Computed values

crystal & space group & system & experiment & theory & remark & result \\
\hline
CHCHCHC adsorbed on Si-terminated ZrSi2(021) (axes c < a < b) & - & - & - & rev-vdW-DF2 & - & smallest bond length between C of the adsorbate and Si of the surface 1.87 Å; smallest bond length between C of the adsorbate and Zr of the surface 2.42 Å; smallest bond length between H of the adsorbate and Zr of the surface 2.32 Å; longest C-C bond length in the adsorbate 1.47 Å; longest C-H bond length in the adsorbate 1.11 Å \\
gaseous BH(NHMe)2 & - & name: bis(methylamino)borane & - & binary-encounter-Bethe (BEB) theory on Hartree-Fock orbitals with an ωB97M-V threshold & not checked against measurements & peak electron-impact TICS 12.4 Å²; electron kinetic energy at the ionisation cross-section peak (E$_{peak}$) 76 eV \\
SiFI3* → SiFI2* + I* step on the Si-terminated RhSi(011) slab (MnP prototype, axes b < a < c) & - & - & - & RPBE//rev-vdW-DF2 & not checked against measurements & reaction energy with each species adsorbed separately -1.34 eV \\
gaseous Al(allyl)2 & - & name: bis(allyl)aluminium & - & PBE0-D3(BJ)//ωB97X-D3(BJ) & not checked against measurements & vertical ionisation energy (VIE) 6.71 eV; adiabatic ionization energy 5.88 eV; electron affinity at the fixed neutral geometry 0.84 eV; adiabatic electron affinity 1.18 eV; vertical detachment energy of the anion 1.48 eV \\
homogeneous gas reaction in which WCl$_{5}$ and AlI$_{3}$ swap ligands to yield WCl$_{4}$I and AlClI$_{2}$ & - & - & - & PBE0-D3(BJ)//ωB97X-D3(BJ) & not checked against measurements; strong spin-orbit coupling is left out & enthalpy change of the reaction at 298 K -12.7 kJ/mol \\
the gas-phase ion-pair formation e⁻ + HOCO → CO2⁺ + H⁻ + e⁻ & - & parent molecule: hydroxyformyl radical & - & B2GP-PLYP-D3(BJ)//ωB97X-D3(BJ) & not checked against measurements & thermodynamic energy threshold E$_{thr}$ at 0 K 13.24 eV \\
β-Si$_{3}$N$_{4}$ & - & N self-interstitial ($\mathrm{N_{i}}$), most favourable atomic arrangement for each defect charge & - & DFT (r2SCAN) & not checked against measurements & minimum principal component of the elastic dipole tensor, charge state -1, Fermi level at the valence band maximum (positive for expansion) 0.3 eV; intermediate principal component of the defect elastic dipole in charge state -1, Fermi energy at the valence-band maximum, positive for a defect that expands the host 13.0 eV; largest eigenvalue of the defect force-dipole tensor at charge -1, with the Fermi level at the valence band edge (positive when the defect expands the lattice) 22.5 eV \\
rhombohedral LiNbO$_{3}$ & R3c, no. 161 & LiNbO$_{3}$-type phase, stretched in the [10$\bar{1}$1] direction under uniaxial stress conditions & - & DFT (r2SCAN) & the structure may change to another form before the highest stress; past the first instability in r2SCAN & d$_{min}$(Li–O) at peak stress (neighbor pairs of the unstrained lattice) 2.02 Å; maximum Li–O bond length at peak stress (bonds as defined in the unstrained crystal) 3.34 Å; d$_{min}$(Nb–O) at peak stress (neighbor pairs of the unstrained lattice) 1.81 Å; maximum Nb–O bond length at peak stress (bonds as defined in the unstrained crystal) 2.59 Å \\
amorphous In-Ga-Zn-O (In:Ga:Zn = 1:3:2) & - & O atom (bonded to 2 Ga and 1 Zn at 1.84 to 2.00 Å), pristine, quenched model 7 & - & LAK on r2SCAN geometries & such values missed their lab check; a learned potential made the glass & NQCC C_Q for ¹⁷O 3.86 MHz \\
orthorhombic PtSi & Pnma, no. 62 & Si self-interstitial ($\mathrm{Si_{i}}$) & - & LAK + defect scattering theory & not checked against measurements; the crystal distorts easily, so it may depend on the cell; a host atom left its site as it relaxed & orientationally averaged specific residual resistivity (dilute limit) 47.8 μΩ cm per at.% \\
gaseous Rh(acac)(chd) & - & name: (acetylacetonato)(1,3-cyclohexadiene)rhodium & - & ωB97M-V//ωB97X-D3(BJ) & - & Rh 4d character of the excess-electron orbital in the relaxed anion 45 %; C 2p character of the excess-electron orbital in the relaxed anion 43 %; fraction of the relaxed anion's excess-electron orbital outside the occupied free-atom shells 4 %; root-mean-square orbital radius r$_{rms}$ of the excess electron (relaxed anion) 2.0 Å \\
W(110), with half a layer of O in threefold hollows (2×1) & - & band of the symmetric W-O stretch of O bonded to three W (8 modes per cell), computational cell 1.1 nm² in area & - & r2SCAN+rVV10 & such values missed their lab check in r2SCAN+rVV10 & intensity-weighted mean harmonic frequency 596 cm⁻¹ \\
ZB InP & - & Ga substitutional on P ($\mathrm{Ga_{P}}$), total magnetic moment 2 μB for q = 0 and 1 μB for q = -1 & - & DD-r2SCAN & the spin is unsure; such values missed their lab check & full width at half maximum of the emission band at 0 K for hole capture at charge -1 0.14 eV \\
diamond cubic Si & Fd-3m & interstitial Mo & Si (Fd-3m): defect level above the valence band 0.28 eV (for Mo, donor, interstitial) & r2SCAN with HSE06 band edges & a lower state may be missing; less sure for a partly filled d or f shell & (+1/0) thermodynamic transition level above the valence band edge 0.37 eV; (+1/0) thermodynamic transition level below the conduction band edge 0.77 eV \\
Al(CH3CH(CH2)CH3)2(CH3) adsorbed on Al-terminated Al3Ti(110) & - & - & - & rev-vdW-DF2 & some starts fell apart, so it may be short-lived & ΔE$_{ZPE}$,ads 0.02 eV; total net Bader charge summed over the adsorbate atoms -0.61 e; Δφ on adsorption at 1.87 nm² per adsorbate -0.13 eV; ω$_{max}$ of the adsorbate (harmonic) 3023 cm⁻¹ \\
silver at a Σ = 7 (111) twist boundary in an fcc copper bicrystal & - & solute at the Cu site with the most free volume, 1 atom per 1.16 nm² & - & DFT (r2SCAN) & this method missed its lab check & segregation energy relative to a substitutional site in bulk Cu (negative = favorable segregation) -0.18 eV \\
the gas-phase dissociative electron attachment e⁻ + Ta(NH2)4 → Ta(NH2)3 + NH2⁻ & - & - & - & ωB97M-V//ωB97X-D3(BJ) & not checked against measurements & thermodynamic energy threshold E$_{thr}$ at 0 K 3.30 eV \\
gas-phase dissociation MoCp(OMe) → Mo(OMe) + Cp & - & - & - & ωB97M-V//ωB97X-D3(BJ) & not checked against measurements & bond dissociation energy D_0 4.21 eV \\
the gas-phase ion-pair formation e⁻ + AsH2(OtBu) → AsH2⁻ + OtBu⁺ (rearranged) + e⁻ & - & - & - & CCSD(T)//ωB97X-D3(BJ) & not checked against measurements & thermodynamic energy threshold E$_{thr}$ at 0 K 7.57 eV \\
isolated neutral Be–Sc atom pair & - & lowest potential curve found, separated-atom asymptote set to zero & - & scalar-relativistic MP2 & not checked against measurements & interaction energy at a separation of 1.4 Å 5.996 eV; interaction energy at a separation of 1.5 Å 4.696 eV; interaction energy at a separation of 1.6 Å 3.635 eV; interaction energy at a separation of 2 Å 1.267 eV \\
tetragonal (P42/nmc) ZrO2 with Ba on 6.25% of the cation sites and Mo on 6.25% of the cation sites & - & stress-free, one quasi-random Zr28Ba2Mo2O64 cell & - & DFT (r2SCAN) & not checked against measurements; the tetragonal cell is distorted, and is tetragonal only on average & orientationally averaged ε$_{∞}$ 5.09 \\
bare Ru(0001) & - & RuO4 adsorbed on a full inhibitor layer of acetic acid (bound by AcOH → C2H3O2* + ½ H2; 7.6 per nm²), less one molecule per cell,, 1.57 nm² cell & - & transition-state theory on r2SCAN+rVV10 & not checked against measurements; with estimated vibrations & Arrhenius E$_{a}$ for molecular desorption at 250 °C 4.31 eV; log10 of the attempt frequency for molecular desorption in s⁻¹ at 250 °C 17.7; 150 °C rate constant for desorption as the intact molecule, as log10(k/s⁻¹) -33.6; 250 °C rate constant for desorption as the intact molecule, as log10(k/s⁻¹) -23.8; 350 °C rate constant for desorption as the intact molecule, as log10(k/s⁻¹) -17.1 \\
adsorbed hydrogen atom on TiSi(210) with Si termination (unit cell with b < c < a) & - & - & - & r2SCAN+rVV10//rev-vdW-DF2 & the same calculation in rev-vdW-DF2 missed its lab check & E$_{form}$ (ref. H$_{2}$(g)) -0.28 eV \\
aqueous [Fe(CN)6]⁴⁻ & - & octahedral, singlet, ligand bound by 6 C; ligand, in any protonation state: cyanide & - & B3LYP-D4/C-PCM with 12 explicit outer waters & - & average distance from iron to the carbon donor atoms of the ligand 1.930 Å; number of hydrogen bonds donated to outer-sphere water molecules 0.00; number of solute–outer water hydrogen bonds with the solute as acceptor 11 \\